First-principles data

Experimentally, undoped MgTiO3 (R-3) has a band gap of 3.7 eV (298 K). With HSE06 hybrid DFT, we obtain for Cu substituting for Ti in geikielite (MgTiO3) (R-3) (12.5% Cu) (remark: doubtful: the cells may be in different spin or electronic states, so their differences needn't come from the stated change) a computed widest band gap in the vicinity of the Fermi level of 2.734 eV, a computed energy gap between occupied and unoccupied states of 0.967 eV and a maximum local spin moment of 0.502 μB. Calculations on Br incorporated on the S sublattice (Br_S) (site 1 of 5) in a sheet of TiMo2S5Se (1 out of 15) with HSE06 hybrid DFT yield a computed widest band gap in the vicinity of the Fermi level of 0.712 eV and a computed energy gap between occupied and unoccupied states of 0.000 eV. Calculations on Sc incorporated on the Zr sublattice (Sc_Zr) in monoclinic ZrMo2O8 (C2/c) (1 out of 4) with HSE12 yield a computed widest band gap in the vicinity of the Fermi level of 4.057 eV, a computed energy gap between occupied and unoccupied states of 0.179 eV, a net spin magnetic moment per cell of 1 μB and a maximum local spin moment of 0.321 μB. In the lab, AlN (wurtzite, P63mc) shows a band gap of 6.1 eV (0 K). With HSE06 hybrid DFT, we obtain for AlN (R3m) a computed widest band gap in the vicinity of the Fermi level of 5.097 eV and a computed energy gap between occupied and unoccupied states of 5.097 eV.